First-principles data

We ran PBEsol on Ca2Cs2Cl5Br (Cmmm) and found that its formation energy is -2.32 eV per atom.

When ZrFeGe2 (Immm) is calculated with PBE, the largest spin moment on one atom is 1.470 μB.

We ran HSE06@PBE on AlGa5P6 (Cm) (+1.5% shear deformation between [001] and [010]) and found that its computed smallest direct gap is 2.374 eV.

When SnTe2 (Fd-3m) is calculated with PW91, the computed band gap is 0.00 eV.